At the r2SCAN+U shifted to the HSE06 gap level, F6FrMo (Immm, #71) shows a calculated excess of the optical onset over the energy gap of 3.42 eV, an optical absorption edge at 10 μm⁻¹ (direct transitions only) of 5.80 eV, an α_direct at λ = 589 nm of 0.00 per μm and an ideal solar cell efficiency for a 0.5 μm thick absorber with direct absorption only of 0.2 %.